* K₂NiO₂ (I4/mmm, no. 139): r2SCAN+U average phonon frequency of the K atoms 132 cm-1, average phonon frequency of the Ni atoms 203 cm-1, average phonon frequency of the O atoms 353 cm-1
* SrNbF₆ (R-3m, no. 166): r²SCAN average phonon frequency of the Sr atoms 145 cm-1, average phonon frequency of the Nb atoms 257 cm-1, average phonon frequency of the F atoms 232 cm-1
* Al₅Sb₃Te₃ (Pmm2, no. 25): r2SCAN+rVV10 average phonon frequency of the Al atoms 279 cm-1, average phonon frequency of the Sb atoms 122 cm-1, average phonon frequency of the Te atoms 97 cm-1
* NdOF (Pnma, no. 62): r²SCAN average phonon frequency of the Nd atoms 149 cm-1, average phonon frequency of the O atoms 425 cm-1, average phonon frequency of the F atoms 225 cm-1
* AuAlTe (C2/m, no. 12): r2SCAN+rVV10 average phonon frequency of the Au atoms 86 cm-1, average phonon frequency of the Al atoms 282 cm-1, average phonon frequency of the Te atoms 104 cm-1
* Ba₂ZnSi₂O₇ (C2/c, no. 15): r²SCAN average phonon frequency of the Ba atoms 101 cm-1, average phonon frequency of the Zn atoms 191 cm-1, average phonon frequency of the Si atoms 583 cm-1, average phonon frequency of the O atoms 467 cm-1
* TaF₅ (Pnma, no. 62): r2SCAN+rVV10 average phonon frequency of the Ta atoms 179 cm-1, average phonon frequency of the F atoms 326 cm-1
* Ba₁₂FeSi₃S₂₀ (Pm, no. 6): r2SCAN+rVV10 average phonon frequency of the Ba atoms 85 cm-1, average phonon frequency of the Fe atoms 230 cm-1, average phonon frequency of the Si atoms 408 cm-1, average phonon frequency of the S atoms 210 cm-1
* SrCu₂O₄ (I4₁/a, no. 88): r²SCAN average phonon frequency of the Sr atoms 147 cm-1, average phonon frequency of the Cu atoms 277 cm-1, average phonon frequency of the O atoms 449 cm-1
* Na₂B₁₂H₁₂ (P2₁/c, no. 14): r²SCAN average phonon frequency of the Na atoms 126 cm-1, average phonon frequency of the B atoms 722 cm-1, average phonon frequency of the H atoms 1387 cm-1
* CsCa(CO₃)F (P-62m, no. 189): r²SCAN average phonon frequency of the Cs atoms 76 cm-1, average phonon frequency of the Ca atoms 220 cm-1, average phonon frequency of the C atoms 1004 cm-1, average phonon frequency of the O atoms 481 cm-1, average phonon frequency of the F atoms 207 cm-1
* PH4Br (P4/nmm): r2SCAN+rVV10 average phonon frequency of the P atoms 265 cm-1, average phonon frequency of the H atoms 1289 cm-1, average phonon frequency of the Br atoms 77 cm-1
* K₃AuSe₂ (R-3c, no. 167): r2SCAN+rVV10 average phonon frequency of the K atoms 111 cm-1, average phonon frequency of the Au atoms 77 cm-1, average phonon frequency of the Se atoms 121 cm-1
* BeCdGe₂As₄ (I-4, no. 82): r²SCAN average phonon frequency of the Be atoms 426 cm-1, average phonon frequency of the Cd atoms 113 cm-1, average phonon frequency of the Ge atoms 189 cm-1, average phonon frequency of the As atoms 177 cm-1
* KRh₂As₂ (I4/mmm, no. 139): r²SCAN average phonon frequency of the K atoms 109 cm-1, average phonon frequency of the Rh atoms 174 cm-1, average phonon frequency of the As atoms 182 cm-1
* double perovskite Ba₂ZnWO₆: r²SCAN average phonon frequency of the Ba atoms 110 cm-1, average phonon frequency of the Zn atoms 153 cm-1, average phonon frequency of the W atoms 195 cm-1, average phonon frequency of the O atoms 403 cm-1
* CrPSe₃S (C2/m, no. 12): r2SCAN+rVV10 average phonon frequency of the Cr atoms 227 cm-1, average phonon frequency of the P atoms 371 cm-1, average phonon frequency of the Se atoms 144 cm-1, average phonon frequency of the S atoms 268 cm-1
* Zn₂Sc₂O₅ (R3m, no. 160): r²SCAN average phonon frequency of the Zn atoms 175 cm-1, average phonon frequency of the Sc atoms 284 cm-1, average phonon frequency of the O atoms 424 cm-1
* Cd₂TeSe (R3m, no. 160): r2SCAN+rVV10 average phonon frequency of the Cd atoms 97 cm-1, average phonon frequency of the Te atoms 110 cm-1, average phonon frequency of the Se atoms 139 cm-1
* LuBiO3 (Pnma): r²SCAN average phonon frequency of the Lu atoms 130 cm-1, average phonon frequency of the Bi atoms 107 cm-1, average phonon frequency of the O atoms 361 cm-1
* CaRu2O6 (Pnma): r²SCAN average phonon frequency of the Ca atoms 211 cm-1, average phonon frequency of the Ru atoms 249 cm-1, average phonon frequency of the O atoms 433 cm-1
* BaCo₄InO₇ (P1, no. 1): r2SCAN+U average phonon frequency of the Ba atoms 80 cm-1, average phonon frequency of the Co atoms 217 cm-1, average phonon frequency of the In atoms 168 cm-1, average phonon frequency of the O atoms 401 cm-1
* PbV₂O₆ (C2/m, no. 12): r2SCAN+rVV10 average phonon frequency of the Pb atoms 71 cm-1, average phonon frequency of the V atoms 382 cm-1, average phonon frequency of the O atoms 425 cm-1
* Bi₄O₇ (P-1, no. 2): r²SCAN average phonon frequency of the Bi atoms 115 cm-1, average phonon frequency of the O atoms 349 cm-1
* BaPd₅ (P6/mmm, no. 191): r²SCAN average phonon frequency of the Ba atoms 86 cm-1, average phonon frequency of the Pd atoms 126 cm-1
* Cs₄Au₂BiSb (Amm2, no. 38): r2SCAN+rVV10 average phonon frequency of the Cs atoms 51 cm-1, average phonon frequency of the Au atoms 61 cm-1, average phonon frequency of the Bi atoms 72 cm-1, average phonon frequency of the Sb atoms 102 cm-1
* Hf3SnO8 (P2): r²SCAN average phonon frequency of the Hf atoms 160 cm-1, average phonon frequency of the Sn atoms 213 cm-1, average phonon frequency of the O atoms 455 cm-1
* Fe3Al2B2 (Cmmm): r²SCAN average phonon frequency of the Fe atoms 238 cm-1, average phonon frequency of the Al atoms 297 cm-1, average phonon frequency of the B atoms 616 cm-1
* Mg2SnS4 (Pnma): r²SCAN average phonon frequency of the Mg atoms 213 cm-1, average phonon frequency of the Sn atoms 151 cm-1, average phonon frequency of the S atoms 238 cm-1
* Nd₃NiGaS₇ (P6₃, no. 173): r²SCAN average phonon frequency of the Nd atoms 107 cm-1, average phonon frequency of the Ni atoms 144 cm-1, average phonon frequency of the Ga atoms 188 cm-1, average phonon frequency of the S atoms 238 cm-1
* cubic ZnIn2S4 (Fd-3m): r²SCAN average phonon frequency of the Zn atoms 133 cm-1, average phonon frequency of the In atoms 120 cm-1, average phonon frequency of the S atoms 249 cm-1
* Gd₂Ti₄O₁₁ (C2/c, no. 15): r²SCAN average phonon frequency of the Gd atoms 123 cm-1, average phonon frequency of the Ti atoms 325 cm-1, average phonon frequency of the O atoms 436 cm-1